Simulation summary

Ga diffusion along the Σ5 (310)[001] symmetric tilt grain boundary in fcc Cu
functional: r²SCAN
remark: this method missed its lab check
segregation energy from its most stable site in bulk Cu (negative if bound): -0.19 eV